Simulation summary

| Crystal | Symmetry | Method | Result |
|---|---|---|---|
| orthorhombic intermetallic SrPtCd | No. 62 | DFT (r2SCAN) | bare Drude plasma energy 4.01 eV; smallest principal Drude plasma energy ħω_p 3.75 eV; lowest-energy plasmon 6.68 eV; −ε1/ε2 at 633 nm 0.18; percentage of solar radiation absorbed by an opaque slab 44 %; fraction of daylight transmitted by a 10-nm-thick film 34 % |
| trigonal intermetallic Ba2Pd4GaSn | No. 164 | DFT (r2SCAN) | bare Drude plasma energy 4.94 eV; smallest principal Drude plasma energy ħω_p 0.94 eV; lowest-energy plasmon 9.49 eV; −ε1/ε2 at 633 nm 0.23; percentage of solar radiation absorbed by an opaque slab 40 %; fraction of daylight transmitted by a 10-nm-thick film 46 % |
| tetragonal barium rhodium platinum germanide Ba2RhPt3Ge4 | No. 115 | DFT (r2SCAN) | bare Drude plasma energy 4.10 eV; smallest principal Drude plasma energy ħω_p 2.33 eV; lowest-energy plasmon 12.48 eV; −ε1/ε2 at 633 nm 0.59; percentage of solar radiation absorbed by an opaque slab 41 %; fraction of daylight transmitted by a 10-nm-thick film 38 % |
| orthorhombic Sc3PdGa2AlGe2 | No. 38 | DFT (r2SCAN) | bare Drude plasma energy 3.07 eV; smallest principal Drude plasma energy ħω_p 2.61 eV; lowest-energy plasmon 15.43 eV; percentage of solar radiation absorbed by an opaque slab 47 %; fraction of daylight transmitted by a 10-nm-thick film 20 %; width of the energy range where the principal components of Re ε differ in sign 0.00 eV |
| IrGe | P63/mmc | DFT (r2SCAN) | bare Drude plasma energy 6.97 eV; smallest principal Drude plasma energy ħω_p 6.06 eV; lowest-energy plasmon 19.88 eV; −ε1/ε2 at 633 nm 0.55; percentage of solar radiation absorbed by an opaque slab 36 %; fraction of daylight transmitted by a 10-nm-thick film 29 % |
| tetragonal intermetallic SrMg2In2 | No. 129 | DFT (r2SCAN) | bare Drude plasma energy 4.93 eV; smallest principal Drude plasma energy ħω_p 3.56 eV; lowest-energy plasmon 10.65 eV; −ε1/ε2 at 633 nm 0.31; percentage of solar radiation absorbed by an opaque slab 36 %; fraction of daylight transmitted by a 10-nm-thick film 27 % |
| cubic intermetallic Cd3In | No. 221 | DFT (r2SCAN) | bare Drude plasma energy 9.50 eV; lowest-energy plasmon 8.70 eV; −ε1/ε2 at 633 nm 3.1; percentage of solar radiation absorbed by an opaque slab 9 %; fraction of daylight transmitted by a 10-nm-thick film 19 %; average imaginary part of the interband relative permittivity (800–2500 nm) 49 |
| cubic intermetallic Sc6Ir7Ga16 | No. 225 | DFT (r2SCAN) | bare Drude plasma energy 2.17 eV; percentage of solar radiation absorbed by an opaque slab 44 %; fraction of daylight transmitted by a 10-nm-thick film 26 %; average imaginary part of the interband relative permittivity (800–2500 nm) 44 |
| tetragonal lanthanum magnesium rhodium phosphide La2MgRh3P4 | No. 115 | DFT (r2SCAN) | bare Drude plasma energy 3.97 eV; smallest principal Drude plasma energy ħω_p 2.52 eV; lowest-energy plasmon 16.62 eV; percentage of solar radiation absorbed by an opaque slab 50 %; fraction of daylight transmitted by a 10-nm-thick film 40 %; width of the energy range where the principal components of Re ε differ in sign 0.00 eV |
| trigonal intermetallic ZrRh3Ga2 | No. 164 | DFT (r2SCAN) | bare Drude plasma energy 3.29 eV; smallest principal Drude plasma energy ħω_p 2.60 eV; lowest-energy plasmon 15.30 eV; percentage of solar radiation absorbed by an opaque slab 51 %; fraction of daylight transmitted by a 10-nm-thick film 28 %; width of the energy range where the principal components of Re ε differ in sign 0.00 eV |
| cubic strontium platinum rhodium oxide SrPt3Rh4O12 | No. 204 | DFT (r2SCAN) | bare Drude plasma energy 1.12 eV; percentage of solar radiation absorbed by an opaque slab 65 %; fraction of daylight transmitted by a 10-nm-thick film 42 %; average imaginary part of the interband relative permittivity (800–2500 nm) 14 |
| orthorhombic lanthanum iridium antimonide LaIrSb2 | No. 65 | r²SCAN+rVV10 | bare Drude plasma energy 2.61 eV; smallest principal Drude plasma energy ħω_p 1.83 eV; lowest-energy plasmon 15.32 eV; percentage of solar radiation absorbed by an opaque slab 51 %; fraction of daylight transmitted by a 10-nm-thick film 24 %; width of the energy range where the principal components of Re ε differ in sign 0.00 eV |
| ZrIrP | P21/m | DFT (r2SCAN) | bare Drude plasma energy 2.23 eV; smallest principal Drude plasma energy ħω_p 1.53 eV; lowest-energy plasmon 21.70 eV; percentage of solar radiation absorbed by an opaque slab 49 %; fraction of daylight transmitted by a 10-nm-thick film 18 %; width of the energy range where the principal components of Re ε differ in sign 0.00 eV |
| tetragonal intermetallic ScRhPd2 | No. 123 | DFT (r2SCAN) | bare Drude plasma energy 5.09 eV; smallest principal Drude plasma energy ħω_p 4.88 eV; lowest-energy plasmon 9.10 eV; percentage of solar radiation absorbed by an opaque slab 40 %; fraction of daylight transmitted by a 10-nm-thick film 22 %; width of the energy range where the principal components of Re ε differ in sign 0.00 eV |
| orthorhombic intermetallic MgGaBi | No. 62 | r²SCAN+rVV10 | bare Drude plasma energy 2.72 eV; smallest principal Drude plasma energy ħω_p 2.30 eV; lowest-energy plasmon 12.98 eV; −ε1/ε2 at 633 nm 0.30; percentage of solar radiation absorbed by an opaque slab 35 %; fraction of daylight transmitted by a 10-nm-thick film 15 % |
| tetragonal Y5SbTe4 | No. 139 | r²SCAN+rVV10 | bare Drude plasma energy 3.82 eV; smallest principal Drude plasma energy ħω_p 1.99 eV; lowest-energy plasmon 15.79 eV; percentage of solar radiation absorbed by an opaque slab 55 %; fraction of daylight transmitted by a 10-nm-thick film 65 %; width of the energy range where the principal components of Re ε differ in sign 0.29 eV |
| tetragonal intermetallic In5Al | No. 140 | DFT (r2SCAN) | bare Drude plasma energy 7.19 eV; smallest principal Drude plasma energy ħω_p 6.69 eV; lowest-energy plasmon 11.37 eV; −ε1/ε2 at 633 nm 1.8; percentage of solar radiation absorbed by an opaque slab 13 %; fraction of daylight transmitted by a 10-nm-thick film 13 % |
| orthorhombic intermetallic Ba2Zn3Ga | No. 69 | DFT (r2SCAN) | bare Drude plasma energy 3.28 eV; smallest principal Drude plasma energy ħω_p 2.61 eV; lowest-energy plasmon 9.51 eV; −ε1/ε2 at 633 nm 1.0; percentage of solar radiation absorbed by an opaque slab 40 %; fraction of daylight transmitted by a 10-nm-thick film 54 % |
| tetragonal intermetallic Mg5Zn2In | No. 140 | DFT (r2SCAN) | bare Drude plasma energy 5.69 eV; smallest principal Drude plasma energy ħω_p 5.58 eV; lowest-energy plasmon 11.47 eV; −ε1/ε2 at 633 nm 1.6; percentage of solar radiation absorbed by an opaque slab 16 %; fraction of daylight transmitted by a 10-nm-thick film 18 % |
| Mg4Pd2PtAg | R-3m | DFT (r2SCAN) | bare Drude plasma energy 7.06 eV; smallest principal Drude plasma energy ħω_p 6.95 eV; lowest-energy plasmon 14.36 eV; −ε1/ε2 at 633 nm 1.7; percentage of solar radiation absorbed by an opaque slab 21 %; fraction of daylight transmitted by a 10-nm-thick film 44 % |
| hexagonal intermetallic TaIrZn | No. 189 | DFT (r2SCAN) | bare Drude plasma energy 3.55 eV; smallest principal Drude plasma energy ħω_p 3.01 eV; lowest-energy plasmon 15.12 eV; percentage of solar radiation absorbed by an opaque slab 47 %; fraction of daylight transmitted by a 10-nm-thick film 18 %; width of the energy range where the principal components of Re ε differ in sign 0.00 eV |
| cubic intermetallic MnNiZnGa | No. 216 | DFT (r2SCAN) | bare Drude plasma energy 6.37 eV; lowest-energy plasmon 15.18 eV; −ε1/ε2 at 633 nm 0.05; percentage of solar radiation absorbed by an opaque slab 43 %; fraction of daylight transmitted by a 10-nm-thick film 43 %; average imaginary part of the interband relative permittivity (800–2500 nm) 9.6 |
| RhZnGa | Pmmm | DFT (r2SCAN) | bare Drude plasma energy 6.87 eV; smallest principal Drude plasma energy ħω_p 5.70 eV; lowest-energy plasmon 14.25 eV; −ε1/ε2 at 633 nm 0.81; percentage of solar radiation absorbed by an opaque slab 36 %; fraction of daylight transmitted by a 10-nm-thick film 57 % |
| YScZnAl | F-43m | DFT (r2SCAN) | bare Drude plasma energy 3.44 eV; lowest-energy plasmon 13.54 eV; percentage of solar radiation absorbed by an opaque slab 46 %; fraction of daylight transmitted by a 10-nm-thick film 22 %; average imaginary part of the interband relative permittivity (800–2500 nm) 17 |